{"formula": "O vacancy with 2 of its neighboring O swapped for 2 N, near the a-Al2O3/a-InGaZn4O7 interface", "case": "within non-crystalline Al2O3, 0.2 Å from interface no. 1", "xc": "HISS", "remark": "one site in one model; shallow levels aren't counted; includes a wider rearrangement of the stack", "lowest-formation-energy charge state with the Fermi level at the valence band edge of amorphous InGaZn4O7 [e]": 4, "most stable charge state when EF lies at the CBM of a-InGaZn4O7 [e]": 0.00}
{"formula": "a Zn vacancy with added 2 H near the interface of amorphous HfO2 on amorphous InGaZn4O7", "case": "2.2 Å into the amorphous InGaZn4O7 from interface 1", "xc": "HSE06", "remark": "one site in one model; shallow levels aren't counted; the passivant doesn't stay bonded at the defect; the defect moves or rebonds away from this site; includes a wider rearrangement of the stack", "lowest-formation-energy charge state with the Fermi level at the valence band edge of amorphous InGaZn4O7 [e]": 4, "most stable charge state when EF lies at the CBM of a-InGaZn4O7 [e]": 0.00}